DFT results

With r²SCAN, we obtain for the (010) face of monoclinic AgCuNiSn (space group No. 11) (4.3-Å-thick slab) a WF of 4.37 eV. Calculations on a (110) film of Sr3Zn2Sn4 (about 9 Å thick (on the ordered crystal's own axes), with Si for the outermost Sn) with HSE yield a WF of 3.06 eV. With HSEsol, we obtain for a (11-20) slab of MgSc2Au4In (≈12-Å-thick layer, film plane {110} in the underlying cubic frame) a WF of 4.07 eV. Calculations on the (001) surface of AgAl3 (space group P4/nmm) (15.8 Å film) with DFT-LDA yield a WF of 4.80 eV. Calculations on the (100) face of tetragonal Ba8Ca (space group No. 139) (12.8-Å-thick slab) with GGA-PBEsol yield a WF of 2.43 eV. Calculations on the (100) face of tetragonal Ni2CuAl (space group No. 119) (7.1-Å-thick slab) with GGA-PBEsol yield a WF of 4.71 eV. With BLYP, we obtain for the (100) face of monoclinic Mg3Rh2Zn4 (space group No. 12) (16.6-Å-thick slab) a WF of 3.01 eV. With GGA-PBEsol, we obtain for the (110) face of tetragonal Hf3ZrC4 (space group No. 123) (4.6-Å-thick slab) a WF of 3.15 eV. With GGA-PBEsol, we obtain for the (110) surface of W5Mo (space group P4/mmm) (4.5 Å film) a WF of 4.65 eV. Calculations on the (110) face of tetragonal Sc3Ru2Al (space group No. 123) (4.6-Å-thick slab) with HSE yield a WF of 3.97 eV. With HSE12s, we obtain for the (100) face of orthorhombic Pt2PdB (space group No. 63) (8.4-Å-thick slab) a WF of 5.17 eV. With optPBE-vdW, we obtain for the (100) surface of La2Sc2Bi2P (space group I4/mmm) (12.1 Å film) a WF of 3.40 eV. Calculations on the (100) face of orthorhombic BaDy2NiO5 (space group No. 71) (7.5-Å-thick slab) with GGA-PBEsol yield a WF of 3.00 eV. Calculations on the (110) face of tetragonal Hf2NbAg (space group No. 123) (9.5-Å-thick slab) with r2SCAN+D3(BJ)+SOC yield a WF of 4.21 eV. With HSE, we obtain for the (0001) face of hexagonal Ag3Zn3Al (space group No. 176) (11.1-Å-thick slab) a WF of 4.57 eV. Calculations on the (110) face of double perovskite Ba2YMoO6 (5.9-Å-thick slab) with r²SCAN yield a WF of 3.14 eV.